Computed values

Crystal & Symmetry & Case & Method & Remark & Result \\
\hline
chi-WCo₃ & - & Sr_{W} defect, 1 of 6 replaced & BEEF-vdW & - & mean density of states in a window of roughly ±0.4 eV centred on E_F 1.047 states/eV per atom; DOS spin polarization near E_F -14.84 %; total magnetic moment per cell 6.638 μ_B; highest spin moment of any atom 0.499 μ_B \\
zinc-blende aluminum arsenide & - & Cu_{Al} defect, 1 of 16 replaced & DFT (PBEsol) & - & ΔE_sub 2.39 eV \\
cubic BaSrZnWO₆ & F4̄3m, no. 216 & neutral V_{Ba} defect, 40-atom supercell & DFT (r2SCAN) & - & total magnetic moment per cell 2 μ_B; highest spin moment of any atom 0.115 μ_B \\
rhombohedral Sc₂AsTe & R3̄m, no. 166 & Cl_{Te} defect, 1 of 7 replaced & r2SCAN+SOC & - & mean density of states in a window of roughly ±0.4 eV centred on E_F 0.473 states/eV per atom \\
hexagonal CaAuAs & P6₃mc, no. 186 & (112̄0) surface, film thickness 11.0 Å & HISS & - & calculated E_gap 1.29 eV \\
hexagonal Sr₂Ag₃In₆ & P6̄2m, no. 189 & - & DFT (PBEsol) & - & bulk modulus K 52 GPa \\
Sr2CaI6 & - & Se substituting for I (next to 2 Ca and 1 Sr) in a sheet, 1 in 18 & DFT (r2SCAN) & - & ionization energy 6.65 eV \\
Ca4AuZn & P4/mmm & neutral Au vacancy, 24-atom cell & DFT (r2SCAN) & - & mean density of states in a window of roughly ±0.4 eV centred on E_F 0.797 states/eV per atom \\
rhombohedral perovskite lanthanum aluminate & - & B_{Al} defect, 1 of 8 replaced & WC & doubtful: it includes the strain energy of another functional's geometry & ΔE_sub 4.20 eV \\
orthorhombic AuAl & Pnma, no. 62 & (100) surface, film thickness 9.3 Å & DFT (r2SCAN) & - & surface energy σ 1.25 J/m^2 \\
BeZn3Te4 & P-43m & Cd substituting for Zn, 1 in 12 & DFT (r2SCAN) & - & unit cell dimension a 6.028 Å; average bond length at the dopant site (4 nearest neighbors) 2.787 Å; ΔV/V (per-atom volumes) 1.387 % \\
Cs5Nb2S4Cl9 & Immm & W substituting for Nb, 1 in 4 & r2SCAN+D3(BJ)-ATM & - & total magnetic moment per cell 1 μ_B; highest spin moment of any atom 0.193 μ_B \\
triclinic Zr₄Ti₃N₇ & P1̄, no. 2 & neutral V_{Zr} defect (site 1 of 2), 28-site supercell, all Δμ = 0 relative to the elemental phases & MS1 & doubtful: it includes the strain energy of another functional's geometry & formation enthalpy 2.54 eV \\
Ti₂NbRu₃ & - & (110) slab, around 9 Å thick, {110} surface in the parent cubic setting & DFT (PBEsol) & - & mean density of states in a window of roughly ±0.2 eV centred on E_F 0.701 states/eV per atom \\
tetragonal ordered Ga₀.₂₅Al₀.₇₅Sb & I4̄2m, no. 121 & - & hybrid DFT (HSE06) & - & calculated widest gap in the density of states around E_F 1.388 eV; calculated electronic gap between occupied and empty levels 1.388 eV \\
MgGeNb2O8 & Cm & Ti substituting for Nb (site 2 of 2), 1 in 8 & LDA+U & doubtful: the run may have ended in a false, metastable or unconverged electronic or spin state & calculated widest gap in the density of states around E_F 3.149 eV; calculated electronic gap between occupied and empty levels 0.000 eV \\